When SrBi2OsO8 [Cmmm] is calculated with r²SCAN shifted to the HSE06 gap, the refractive index at long wavelengths is 3.66, the electronic permittivity is 13.4, the refractive index at 589 nm is 1.92, the birefringence at long wavelengths is 1.586, the birefringence at 589 nm is 2.010 and the onset of direct absorption at 1 per μm is 0.75 eV.
We ran r²SCAN+rVV10 shifted to the HSE06 gap on AuTl2KO2 [#58] and found that its refractive index at long wavelengths is 2.49, its electronic permittivity is 6.22, its refractive index at 589 nm is 2.76, its birefringence at long wavelengths is 0.129, its birefringence at 589 nm is 0.320 and its onset of direct absorption at 1 per μm is 1.36 eV.
When AcPm2K3Se6 [#12] is calculated with r²SCAN+rVV10 shifted to the HSE06 gap, the refractive index at long wavelengths is 2.25, the electronic permittivity is 5.06, the refractive index at 589 nm is 2.39, the birefringence at long wavelengths is 0.122, the birefringence at 589 nm is 0.164 and the Abbe number is 11.
When TaTiBi3O9 [#4] is calculated with r²SCAN shifted to the HSE06 gap, the refractive index at long wavelengths is 2.33, the electronic permittivity is 5.41, the refractive index at 589 nm is 2.40, the birefringence at long wavelengths is 0.044, the birefringence at 589 nm is 0.052 and the Abbe number is 25.